DFT results

[r2SCAN on HSE06 geometries] m-hafnium dioxide, carbon interstitial (C_i), charge +1, spin 1/2, about C1 symmetry, nucleus: Hf with 7 O at 2.03 to 2.22 Å, 3.0 Å from the atom with the most spin (remark: the isotropic part lacks core polarization): ¹⁷⁷Hf isotropic hyperfine parameter a_iso = 33.9 MHz, axial part (A∥ − A_iso)/2 of the ¹⁷⁷Hf hyperfine tensor = 1.91 MHz
[r2SCAN] amorphous phase of InGaZnO4 (3 K/ps quench), O atom (bonded to 1 In and 3 Zn; 3.48 Å from the defect) at interstitial H (charge +1; as a hydroxyl; nearest metals Zn at 2.4 Å, In at 2.7 Å, Zn at 2.9 Å, Ga at 3.0 Å and Zn at 3.0 Å) (remark: not checked against measurements; a learned potential made the glass; includes a lasting rearrangement of the glass; without the cell's charged background, about 0.2 eV higher per unit of positive charge; with the core hole its sign may differ): O 1s XPS binding energy shift (initial-state approximation) referenced to the mean of all O sites in the defect-free film = -0.03 eV, defect-induced initial-state shift in the O 1s binding energy of the same atom = 0.08 eV
[LDA on r2SCAN geometries] MoSi2 (molybdenum disilicide) (#139), slip along [100] on the (011) plane, interplanar spacing 0.98 Å at the slip plane (remark: not checked against measurements): unstable stacking-fault energy, relaxed only along the normal = 2091 mJ/m²
[transition-state theory on r2SCAN+rVV10] organosilicate glass (SiCOH) with one methyl group to three Si (modelled as Si30C10O55H30), one CO2 molecule, at one cell's bottleneck, centred 2.36 Å from the nearest atom of the undisturbed glass, closest contact O to H 2.35 Å (remark: not checked against measurements; the glass is a bond-switching model; may hold only below about 10^5 Pa; one of the path's saddles is unconfirmed, so the barrier may be too low; uncertain by an order of magnitude or more; a real film may be far more permeable): common logarithm of that cell's permeation coefficient in mol/(m s Pa) for a dilute gas at 25 °C = -23.5
[r2SCAN on HSE06 geometries] monoclinic gallia, pair made of substitutional carbon on the oxygen site and an oxygen vacancy (C_O–V_O), charge +1, spin 1/2, on the O site with 3 Ga at a mean 1.91 Å and the O site with 4 Ga at a mean 2.01 Å, about Cs symmetry, nucleus: C with 3 Ga at 1.91 to 1.94 Å, part of the defect and with the most spin (remark: this charge is never the stable one): N↑ − N↓ in the atom's Voronoi cell = 0.835 electrons
[ωB97M-V//PBE0-D3(BJ)] gas-phase reaction [SrF2]2 → 2 SrF2 (remark: not checked against measurements): dissociation enthalpy at 298 K = 276.7 kJ mol⁻¹, Gibbs energy change on reaction at 298 K and 1 bar = 223 kJ mol⁻¹, Gibbs energy change on reaction at 500 K and 1 bar = 187 kJ mol⁻¹, Gibbs energy change on reaction at 700 K and 1 bar = 152 kJ mol⁻¹
[HSE06 ΔSCF on r2SCAN geometries] amorphous indium gallium zinc oxide with an atomic ratio of In:Ga:Zn = 4:1:1, O atom (of those within 4 Å) whose 1s level changes most at an O vacancy holding two H (charge 0) (remark: not checked against measurements; a learned potential made the glass; some sites include a lasting rearrangement of the glass): average O 1s binding energy shift of 4 sites with respect to the O average in the defect-free film = 0.19 eV, O 1s binding energy minus its mean over O atoms in the defect-free film, lowest of 4 sites = -0.21 eV, E_b(O 1s, highest of 4 sites) − E_b(O 1s, defect-free film mean) = 0.78 eV, site-to-site variation (1σ) in the O 1s core-level shift across 4 sites = 0.43 eV
[r2SCAN] amorphous indium gallium zinc oxide with an atomic ratio of In:Ga:Zn = 2:2:1, In atom (bonded to 6 O; 3.86 Å from the defect) at interstitial H (charge -1; as H on metal; nearest metals In at 1.9 Å, In at 2.0 Å, Zn at 2.5 Å, Ga at 2.7 Å and Zn at 3.1 Å) (remark: not checked against measurements; a learned potential made the glass; usually not the lowest form at this charge; includes a lasting rearrangement of the glass; without the cell's charged background, about 0.2 eV higher per unit of positive charge; with the core hole its sign may differ): In 1s XPS binding energy shift (initial-state approximation) referenced to the mean of all In sites in the defect-free film = -0.53 eV, defect-induced initial-state shift in the In 1s binding energy of the same atom = 0.04 eV
[PBEsol on r2SCAN+rVV10 geometries] rutile-type TiO2, (001) epilayer, strain = 50% of the pseudomorphic value on RuO2, SG P42/mnm, ideal rutile axes a ≤ b (remark: this method missed its lab check): ε_∞,aa = 7.54, ε_∞ (E ∥ b) = 7.54, high-frequency dielectric constant along c = 8.76
[rev-vdW-DF2] H atom transfer from adsorbed Mo(OH) to the Si-terminated Mo3Si(110) surface, leaving MoO* (remark: this method puts whole depositions too far uphill): reaction energy with each species adsorbed separately = -0.03 eV
[collision-limit rate theory on CCSD(T)//ωB97X-D3(BJ)] bimolecular gas-phase exchange CoCl2 + BH3 → CoHCl + BH2Cl (remark: not checked against measurements; no saddle was found, and the real rate may be far lower): log10 of an upper limit on the rate constant (cm³ molecule⁻¹ s⁻¹) at 100 °C in the high-pressure limit = -16.6, log10 of an upper limit on the rate constant (cm³ molecule⁻¹ s⁻¹) at 200 °C in the high-pressure limit = -14.8, log10 of an upper limit on the rate constant (cm³ molecule⁻¹ s⁻¹) at 300 °C in the high-pressure limit = -13.5, log10 of an upper limit on the rate constant (cm³ molecule⁻¹ s⁻¹) at 400 °C in the high-pressure limit = -12.6
[PBEsol (partly with r2SCAN force constants) + T-matrix and Boltzmann transport] cubic indium sesquioxide, substitutional yttrium on the indium site (Y_In), In site with C2 symmetry, neutral charge state (remark: the same calculation in r2SCAN missed its lab check): lattice thermal conductivity at room temperature for a defect concentration of 1 × 10¹⁷ cm⁻³ = 12.8 W/m-K, phononic thermal conductivity at room temperature with 1 × 10¹⁸ defects per cubic centimeter = 12.8 W/m-K, lattice heat conductivity for 1 × 10¹⁹ defects per cubic centimeter at room temperature = 12.8 W/m-K, k_ph (300 K, defect conc. 1e20 cm⁻³) = 12.6 W/m-K, lattice thermal conductivity κ_L (300 K, 1e21 defects/cm³) = 11.5 W/m-K